Calculated properties

cubic GeRu in Pm-3m
functional: r2SCAN meta-GGA
volume: 14 Å³/atom

monoclinic P10S3Si17 in Pm
functional: r2SCAN meta-GGA
volume: 23 Å³/atom